Computed values

clean Mo(110) surface, N atom (in C2H6N; bonded to 2 C, and to 2 Mo of the surface) of the adsorbed product of the step Ta(NMe2)5 → Ta(NMe2)4* + NMe2*, adsorbate coverage of 0.89 per nm² by r2SCAN ΔSCF on r2SCAN+rVV10 geometries (remark: not checked against measurements; the product may have lower forms) → core-level N 1s binding-energy shift (relative to N bonded to 2 C and Ta in gaseous Ta(NMe2)5, a mean over 5 such atoms, after adding the adsorbate-free surface's work function) 0.35 eV, initial-state part of the N 1s shift (relative to N bonded to 2 C and Ta in gaseous Ta(NMe2)5, a mean over 5 such atoms, after adding the adsorbate-free surface's work function) 2.44 eV, final-state (screening) part of the N 1s shift (relative to N bonded to 2 C and Ta in gaseous Ta(NMe2)5, a mean over 5 such atoms, after adding the adsorbate-free surface's work function) -2.09 eV
hydroxylated (0001) surface of wurtzite ZnO with 5.6 bridging OH groups per nm², N atom (bonded to 2 C and Hf, and to Zn of the surface) of intact adsorbed HfCp(NMe2)3, adsorbate coverage of 0.92 per nm² by r2SCAN ΔSCF on r2SCAN+rVV10 geometries (remark: not checked against measurements; the slab has an unscreened polarization field; partly dissociated, with a bond stretched by over 18%; a bond of the surface opens) → core-level N 1s binding-energy shift (relative to N bonded to 2 C and Hf in gaseous HfCp(NMe2)3, a mean over 3 such atoms) -1.92 eV, initial-state part of the N 1s shift (relative to N bonded to 2 C and Hf in gaseous HfCp(NMe2)3, a mean over 3 such atoms) -0.78 eV, final-state (screening) part of the N 1s shift (relative to N bonded to 2 C and Hf in gaseous HfCp(NMe2)3, a mean over 3 such atoms) -1.14 eV